Computed values

formula & space group & system & theory & remark & result \\
\hline
trigonal Ge₇Sn & #156 & - & LDA & - & V/N 24.0 Å³/atom \\
monoclinic Mo₂SSe₂Te & #6 & -1% uniaxial deformation along [010] & r²SCAN+D3(BJ) & - & first-shell S bond distance (max.) 2.432 Å; mean strain normal to the load axis 0.201 % \\
Bi2P2Te3 & R-3m & - & PBEsol & - & enthalpy of formation 0.12 eV per atom \\
rhombohedral Ga₅AlP₂As₄ & #146 & - & PBEsol+D3 & - & theoretical energy band gap 0.91 eV \\
Sn2Pb5Si & P3m1 & - & PBEsol+D3 & - & enthalpy of formation 0.31 eV per atom \\
orthorhombic BaPb & #63 & (001) in-plane biaxial strain of +1.6% & PBEsol & - & first-shell Pb bond distance (max.) 3.103 Å; ε⊥ (normal to the (001) plane) -1.021 % \\
NiAs-type nickel bismuthide & #194 & - & r²SCAN+SOC & - & V/N 19.3 Å³/atom \\
cubic Sc₃BSn & #221 & +2% uniaxial deformation along [111] & PET-OMat-S (machine-learned potential) & - & frequency of the lowest Γ-point optical mode (negative values denote imaginary frequencies) 118.3 cm-1 \\
orthorhombic ScGaN₂ & #74 & - & PET-OMAD-S (machine-learned potential) & - & enthalpy of formation -1.09 eV per atom \\
monoclinic KCuH₂O₂ & #5 & under an applied pressure of 5 GPa & PW91 & - & theoretical minimum direct band gap 2.492 eV \\
vacancy-ordered double perovskite Cs2SnCl6 & Fm-3m & - & MACE-MPA-0 (machine-learned potential) & - & longitudinal sound speed in the polycrystalline material 2.319 km s⁻¹; polycrystalline shear wave velocity 1.375 km s⁻¹; elastic-constant Debye temperature TD 139.1 K \\
trigonal AgSbSeTe & #156 & - & PBE & without LO-TO splitting & top zone-centre optical mode 147 cm-1 \\
Au2AgSn3 & P-3m1 & - & PBEsol & - & mean density of states in a window of roughly ±0.4 eV centred on EF 0.347 states/eV per atom \\
L12 NiAu₃ & - & - & PBEsol & - & enthalpy of formation 0.08 eV per atom \\
ferroelectric LiNbO3 & R3c & started as Cc & LAK & doubtful: it includes the strain energy of another functional's geometry & ΔE relative to C2/m -83.02 meV/atom \\
GeO2 & C2/c & +1.6% biaxial strain in the (001) plane & PBE & - & E_strained − E_unstrained 1.298 meV/atom; mean biaxial stress (tension positive) 1.103 GPa \\